Calculated properties

| compound | case | method | remark | result |
|---|---|---|---|---|
| polar orthorhombic (Pca21) HfO₂ with C on 3.12% of the anion sites and compensating vacancies on 3.12% of the O sites | fully relaxed Hf₃₂C₂O₆₀ supercell, single-domain, x_1 along the long axis and x_3 along P, with P referenced to fluorite | DFT-LDA | not checked against measurements | e33 piezoelectric coefficient -1.43 C/m²; e31 piezoelectric coefficient -1.05 C/m²; e32 piezoelectric coefficient -1.15 C/m²; e15 piezoelectric coefficient 0.05 C/m²; e24 piezoelectric coefficient 0.73 C/m² |
| polar orthorhombic (Pca21) Hf₀.₅Zr₀.₅O₂ with N on 3.12% of the anion sites and compensating vacancies on 1.56% of the O sites | film orientation (111), biaxial strain 0%, alloy model: one Hf₁₆Zr₁₆O₆₁N₂ SQS, domain state: single, tensor axes: 1 = long axis, 3 = P direction from the fluorite reference | r2SCAN+rVV10 | not checked against measurements | e33 piezoelectric coefficient -1.17 C/m²; e31 piezoelectric coefficient -1.37 C/m²; e32 piezoelectric coefficient -1.46 C/m²; e15 piezoelectric coefficient -0.19 C/m²; e24 piezoelectric coefficient 0.65 C/m² |
| wurtzite-structure Zn₀.₆₇Mg₀.₃₃O with 4.17% cation-site occupancy by gallium and 2.08% charge-compensating metal-site vacancies | 0 GPa, Zn₂₉Mg₁₆Ga₂O₄₈ quasirandom supercell, single configuration, one polar domain | r²SCAN | not checked against measurements | e33 piezoelectric coefficient 1.44 C/m²; e31 piezoelectric coefficient -0.64 C/m²; e15 piezoelectric coefficient -0.44 C/m²; effective piezoelectric stress coefficient e31,f of a clamped film -1.42 C/m² |
| wurtzite-structure ZnO with 2.08% cation-site occupancy by germanium and 2.08% charge-compensating metal-site vacancies | 0 GPa, Zn₄₆GeO₄₈ quasirandom supercell, single configuration, one polar domain | GGA-PBEsol | not checked against measurements | e33 piezoelectric coefficient 1.22 C/m²; e31 piezoelectric coefficient -0.64 C/m²; e15 piezoelectric coefficient -0.48 C/m²; effective piezoelectric stress coefficient e31,f of a clamped film -1.24 C/m² |
| Sr-Zr co-doped wurtzite GaN with 8.33% Sr and 8.33% Zr on the cation sites | 0 GPa, Ga₄₀Sr₄Zr₄N₄₈ quasirandom supercell, single configuration, one polar domain | GGA-PBEsol | not checked against measurements | e33 piezoelectric coefficient 0.92 C/m²; e31 piezoelectric coefficient -0.43 C/m²; e15 piezoelectric coefficient -0.32 C/m²; effective piezoelectric stress coefficient e31,f of a clamped film -0.76 C/m² |
| wurtzite-structure ZnO with 4.17% cation-site occupancy by yttrium and 2.08% charge-compensating metal-site vacancies | 0 GPa, Zn₄₅Y₂O₄₈ quasirandom supercell, single configuration, one polar domain | GGA-PBEsol | not checked against measurements | e33 piezoelectric coefficient 1.35 C/m²; e31 piezoelectric coefficient -0.51 C/m²; e15 piezoelectric coefficient -0.44 C/m²; effective piezoelectric stress coefficient e31,f of a clamped film -1.18 C/m² |
| polar orthorhombic (Pca21) Hf₀.₅Zr₀.₅O₂ with Y on 12.5% of the cation sites and F on 6.25% of the anion sites | unstressed, one Hf₁₄Zr₁₄Y₄O₆₀F₄ special quasi-random structure, single-domain, long axis labelled 1, positive 3 along the polarization relative to the fluorite parent phase | GGA-PBEsol | not checked against measurements | e33 piezoelectric coefficient -1.24 C/m²; e31 piezoelectric coefficient -1.32 C/m²; e32 piezoelectric coefficient -1.33 C/m²; e15 piezoelectric coefficient -0.20 C/m²; e24 piezoelectric coefficient 0.65 C/m² |
| Zn-Hf co-doped wurtzite GaN with 8.33% Zn and 8.33% Hf on the cation sites | (0001) film, +2% biaxial strain, one Ga₄₀Zn₄Hf₄N₄₈ SQS, single-domain | GGA-PBEsol | not checked against measurements | e33 piezoelectric coefficient 1.51 C/m²; e31 piezoelectric coefficient -0.32 C/m²; e15 piezoelectric coefficient -0.17 C/m²; effective piezoelectric stress coefficient e31,f of a clamped film -0.82 C/m² |